HfWSe2Te2 (P-6m2), on the lattice of VWSe2Te2 by rVV10+SOC → density of states within about 0.2 eV of the Fermi energy 0.625 states/eV per atom